| Formula | Space group | Case | Method | Result |
|---|---|---|---|---|
| C2H8ClN5O | P-1 | - | SCAN0 | calculated minimum direct band gap 6.886 eV |
| C6H6N2O2Te | P-1 | +1% biaxial strain in the (001) plane | HSE06+D3(BJ) | calculated minimum direct band gap 3.069 eV; mh* (harmonic average over directions) 2.128 m₀ |
| Li2O | Pnma | -0.75% uniaxial strain along [001] | GGA-PBEsol | calculated minimum direct band gap 5.718 eV |
| SbGaO2S | P4mm | - | RS-DDH | calculated minimum direct band gap 3.394 eV |
| uzonite (As4S5) | - | - | r2SCAN+D3(BJ) | calculated minimum direct band gap 2.238 eV |
| Sn4H8N2S2 | C2/c | -1% isotropic strain within the (001) plane | r2SCAN+rVV10 | calculated minimum direct band gap 1.910 eV |
| C11H13ClN2O | P-1 | +1.5% [100] uniaxial strain | r2SCAN+D3(BJ) | calculated minimum direct band gap 3.332 eV |
| CuAgAs2N4 | I-4 | lattice parameters set to CuAgP2N4 values | HSE | calculated minimum direct band gap 2.505 eV |
| Cs2KInH4 | Cm | - | WC | calculated minimum direct band gap 1.337 eV |
| HfMnIrGe | F-43m | - | LDA | calculated minimum direct band gap 0.172 eV |
| PoAsBr | P3m1 | - | vdW-DF-cx | calculated minimum direct band gap 0.219 eV |
| PdO2F2 | P-1 | - | evGW0@PBEsol | calculated minimum direct band gap 2.883 eV |